Calculated properties

DFT-PBEsol predicts that Ba2AgCuTe2F2 (P-4m2) (P = 2 GPa) has a lowest optical-branch frequency at the BZ center (negative for an imaginary mode) of 10.57 cm-1.
DFT-PBEsol predicts that Sc3In2Al (P4/mmm) has a lowest optical-branch frequency at the BZ center (negative for an imaginary mode) of 75.67 cm-1, a phonon-induced electrical resistivity parallel to the basal plane at room temperature of 26.30 micro-ohm cm, a phonon-limited electrical resistivity ρc at room temperature of 39.88 micro-ohm cm, an e-ph coupling constant of 0.244 and an electronic mean free path at room temperature of 5.942 nm.
SOGGA11 gives InPtPd2 (P4/mmm) a cell volume per atom of 16.4 Å³ per atom.
DFT-PBEsol predicts that Ba3Mg2Cu2Bi4 (P-3m1) has a lowest optical-branch frequency at the BZ center (negative for an imaginary mode) of 32.42 cm-1.
AM05 gives Nb2VMo (Fm-3m) a lowest optical-branch frequency at the BZ center (negative for an imaginary mode) of 213.7 cm-1.
HISS predicts that Rb2AgAlBr6 (Fm-3m) (on the lattice of Rb2AgAlCl6) has a calculated band gap of 2.98 eV.
r²SCAN+SOC predicts that RaMgPH (P3m1) has a directionally averaged hole effective mass (harmonic mean) of 0.816 m0.
DFT-PBEsol gives LuZrTaO6 (P42nm) a directionally averaged hole effective mass (harmonic mean) of 2.746 m0, a polycrystalline shear modulus in the Voigt-Reuss-Hill approximation of 90.84 GPa, a modulus of elasticity (Hill average) of 237.4 GPa, an elastic modulus C11 of 254.5 GPa and an elastic modulus C12 of 181.7 GPa.
SCAN+rVV10 gives Pd3Au (I4/mmm) (-1.5% isotropic strain within the (100) plane) a calculated band gap of 0.00 eV.
MACE-MPA-0 (machine-learned potential) predicts that Au2In (I4/mmm) has a ΔEf of -0.16 eV atom⁻¹.
DFT-PBEsol gives NaIrTe2 (P63/mmc) (-1.5% biaxial strain in the (0001) plane) (remark: without LO-TO splitting) a highest-frequency Γ mode without LO–TO splitting of 194 cm-1.
DFT (r2SCAN) gives Cu2AgSbTe4 (C2/m) a DOS within ~0.4 eV of EF of 0.381 states/eV per atom and a Γ-point frequency of the computational cell's topmost phonon branch of 207.7 cm-1.
DD-RSH-CAM predicts that Rb2ZrF4Cl2 (C2/m) (in the unit cell of Rb2TiF4Cl2) has a calculated band gap of 9.38 eV.
DFT (r2SCAN) gives Ca3Cu2Ga (P4/mmm) a ΔEf of -0.15 eV atom⁻¹.
DFT (r2SCAN) gives GaAl2NP2 (P3m1) a ΔEf of -0.59 eV atom⁻¹.
PET-MAD-S 1.6 (machine-learned potential) predicts that Hg2Be3S2Te3 (Imm2) has a cell volume per atom of 23.6 Å³ per atom.